Computed values

Compound & Symmetry & System & Functional & Computed electronic band gap [eV] \\
\hline
AsGa5N4 & Imm2 & with the lattice vectors of Al5N4As & HSE & 0.00 \\